SrRhNi (space group Imma) | r2SCAN+rVV10 | heat of formation: -0.14 eV/atom
Zr8Pt2AgAu (space group I4/mmm) | GGA-PBEsol | V/N: 20.0 Å^3/atom
Sr4Sc4In3Ga (space group I4mm), -2% uniaxial strain along [110] | GGA-PBEsol | ⟨ε⊥⟩: 0.603 %
orthorhombic Be₂PN₃ (space group Cmc2₁, orthorhombic) | HSE06 | calculated energy band gap: 6.42 eV
B20 MnSi, +2.25% (001) biaxial strain | HSE06 | net magnetic moment μ: 1.36 Bohr magnetons per atom [experiment: unstrained MnSi (B20, P213): saturation moment per atom 0.2 μB (spontaneous moment per Mn; helimagnetic in zero field)]
MgHfIrIn (space group F-43m) | PBEsol+D3(BJ)-ATM (remark: doubtful) | mean clamped-ion dielectric constant: 18.78 | direction-averaged n(0): 4.334
tetragonal Mg₂SiGeAs₄ (space group I4̄, tetragonal) | vdW-DF3-opt2 | V/N: 24.5 Å^3/atom
tetragonal Cs₂PdH₂ (space group I4/mmm, tetragonal) | HSE06 | calculated energy band gap: 2.01 eV
Be2Al2Si2P5N (space group P1), -3.6% uniaxial strain along [100] | r²SCAN | lattice parameter along the a axis: 5.944 Å | unit-cell edge length b: 6.170 Å | c lattice constant: 6.758 Å | density ρ: 2.628 g/cc | mean nearest-neighbor separation: 2.026 Å | shortest bond length from N to its first coordination sphere: 1.833 Å
AgCuHgSnS4 (space group I-4) | MACE-MPA-0 (machine-learned potential) | V/N: 23.6 Å^3/atom
FrInS2 (space group C2/c) | r²SCAN | static dielectric constant ε0: 8.7
La2CuAsS5 (space group Ima2), on the lattice of La2CuSbS5 | PET-OMat-S (machine-learned potential) | softest optical mode frequency at q = 0 (negative if unstable): -37.80 cm^-1